DFT results

monoclinic BaPt4As6 in C2/c / HSE06 / theoretical E_gap: 0.57 eV
Tl3SiTe3 in P-1, (010) surface / r2SCAN+rVV10 / surface energy: 0.31 J m-2